Within r2SCAN, Mn1 Nb8 [I4/mmm] is found to have a net magnetization of 0.19 Bohr magnetons per atom.